Q: What does SevenNet-l3i5 (machine-learned potential) give for a neutral H interstitial in HfNi6Si4 (P-6m2) (33-atom cell, from the pure elements)?
A: The formation energy is 0.70 eV.